tetragonal Ba₂Ru₂ZnSb₄ [I4/mmm] was studied in r2SCAN, where its D_calc equals 5.93 g/cc, its formation energy with respect to competing phases equals 288 meV/atom, its cohesive energy Ec equals 3.56 eV atom⁻¹ and its N(EF) equals 0.59 per eV per atom.